* amorphous Ge0.9Ta0.1O2.05/4H-SiC gate stack: dielectric-dependent PBE0 (remark: a learned potential made the glass) calculated E_g of the dielectric 6.635 eV
* hexagonal Ba4Ta2O9(10-12) on a zircon-type ZrSiO4(100) substrate: r2SCAN+rVV10 with HSE06 band edges valence band lineup (Ba4Ta2O9 measured from ZrSiO4) 2.07 eV, conduction band lineup (Ba4Ta2O9 measured from ZrSiO4) 1.18 eV
* cubic GaN(110) deposited on orthorhombic SrSi6N8(110): r2SCAN+rVV10 shortest interatomic distance across the interface 1.70 angstrom
* amorphous HfO2 with a crystalline Nb metal gate: r2SCAN with HSE06 band edges (remark: a learned potential made the glass; doubtful) hole barrier height 4.244 eV
* film of Pt3Sn(111) on ZrO2(101) (tetragonal zirconia structure): r2SCAN+rVV10 interfacial spacing d 2.16 angstrom
* Immm Ti3B4(001) on Cmce P(010): r2SCAN+rVV10 (remark: this method failed a lab check: work of separation) work of separation W_sep 2.86 J/m²
* amorphous Si0.8Ga0.2O1.9/GaN gate stack: r2SCAN (remark: a learned potential made the glass) density of the dielectric 2.540 g/cc, relative permittivity of the insulating film at optical frequencies 2.227
* Fm-3m Co(100) on Cmcm CaSO4(010): r2SCAN+rVV10 (remark: this method failed a lab check: work of separation) work of separation W_sep 0.49 J/m²